Calculated properties

We ran rVV10 on a (0001)-oriented SnMgP surface (space group R-3m, no. 166) (slab thickness = 9.1 Å) (remark: doubtful: it includes the strain energy of another functional's geometry) and found that its surface energy is 0.4 J m⁻².
We ran SevenNet-l3i5 (machine-learned potential) on a (100)-oriented Zr2N2O surface (space group I4/mmm, no. 139) (slab thickness = 10.0 Å) and found that its surface energy is 0.9 J m⁻².
When the (100) surface of Co2Cu5 (space group C2/m) (12.3 Å film) is calculated with DFT (PBEsol), the surface energy is 2.2 J m⁻².
We ran DFT (r2SCAN) on a (100)-oriented AuSrP surface (space group I41md, no. 109) (slab thickness = 8.5 Å) and found that its surface energy is 0.9 J m⁻².
We ran HISS on the (110) surface of Hf2NbGa (space group P4/mmm) (7.3 Å film) (remark: doubtful: it includes the strain energy of another functional's geometry) and found that its surface energy is 2.0 J m⁻².
We ran SOGGA on a (100)-oriented SnNi2Zr2 surface (space group P42/mnm, no. 136) (slab thickness = 14.0 Å) (remark: doubtful: it includes the strain energy of another functional's geometry) and found that its surface energy is 2.2 J m⁻².
We ran DFT (r2SCAN) on a (110)-oriented GaRhVTi surface (space group F-43m, no. 216) (slab thickness = 4.3 Å) and found that its surface energy is 2.1 J m⁻².
When the (100) surface of La2PdO2 (space group I4/mmm) (3.9 Å film) is calculated with DFT (r2SCAN), the surface energy is 0.8 J m⁻².
We ran hybrid DFT (HSE06) on a (100)-oriented Ga5Co2Ba surface (space group Immm, no. 71) (slab thickness = 8.1 Å) (remark: doubtful: it includes the strain energy of another functional's geometry) and found that its surface energy is 1.1 J m⁻².
We ran hybrid DFT (HSE06) on a (001)-oriented Sc3GeS2 surface (space group Immm, no. 71) (slab thickness = 22.3 Å) (remark: doubtful: it includes the strain energy of another functional's geometry) and found that its surface energy is 1.1 J m⁻².
When a (101)-oriented NbTaC2 surface (space group I41/amd, no. 141) (slab thickness = 11.9 Å) is calculated with optB88-vdW (remark: doubtful: it includes the strain energy of another functional's geometry), the surface energy is 2.5 J m⁻².
When a (11-20)-oriented Al3CuCo surface (space group R3m, no. 160) (slab thickness = 4.1 Å) is calculated with DFT (r2SCAN), the surface energy is 1.3 J m⁻².
When a (111)-oriented In2Hf6S surface (space group Fm-3m, no. 225) (slab thickness = 21.0 Å) is calculated with DFT-LDA (remark: doubtful: it includes the strain energy of another functional's geometry), the surface energy is 2.2 J m⁻².
When a (100)-oriented BeNaP surface (space group P4/nmm, no. 129) (slab thickness = 11.2 Å) is calculated with vdW-DF3-opt1, the surface energy is 0.7 J m⁻².
When a (110)-oriented Pt2Mo surface (space group Immm, no. 71) (slab thickness = 6.8 Å) is calculated with EAM (force field), the surface energy is 2.0 J m⁻².
When the (100) surface of Ca6AuAg (space group I4/mmm) (5.2 Å film) is calculated with PET-OMAD-S (machine-learned potential), the surface energy is 0.5 J m⁻².
We ran r2SCAN+SOC on a (110)-oriented PtIr5 surface (space group P4/mmm, no. 123) (slab thickness = 7.7 Å) (remark: doubtful: it includes the strain energy of another functional's geometry) and found that its surface energy is 2.9 J m⁻².
When the (100) surface of CoAg3Cu2 (space group C2/m) (16.4 Å film) is calculated with MACE-MPA-0 (machine-learned potential), the surface energy is 1.0 J m⁻².
We ran DFT (r2SCAN) on a (11-20)-oriented Ga2Cu2ZrY surface (space group P-6m2, no. 187) (slab thickness = 6.4 Å) and found that its surface energy is 1.7 J m⁻².
When a (110)-oriented PtCuSb surface (space group F-43m, no. 216) (slab thickness = 10.7 Å) is calculated with DFT (PBEsol), the surface energy is 1.0 J m⁻².
When a (100)-oriented Mo2NbTa surface (space group Cmm2, no. 35) (slab thickness = 9.5 Å) is calculated with hybrid DFT (HSE06) (remark: doubtful: it includes the strain energy of another functional's geometry), the surface energy is 3.3 J m⁻².
When the (100) surface of Ti2RhSi2 (space group P4/mbm) (12.2 Å film) is calculated with DFT-LDA (remark: doubtful: it includes the strain energy of another functional's geometry), the surface energy is 2.6 J m⁻².
We ran DFT (r2SCAN) on a (101)-oriented In4Pd surface (space group P4/nbm, no. 125) (slab thickness = 8.5 Å) (remark: doubtful: it includes the strain energy of another functional's geometry) and found that its surface energy is 0.6 J m⁻².
When the (110) surface of Y3Cu4Zn2 (space group C2/m) (7.8 Å film) is calculated with PET-MAD-S 1.6 (machine-learned potential), the surface energy is 1.3 J m⁻².